1. MoRu4Al3 (P4/mmm, #123): LDA density of states within about 0.2 eV of the Fermi energy 0.425 states/eV per atom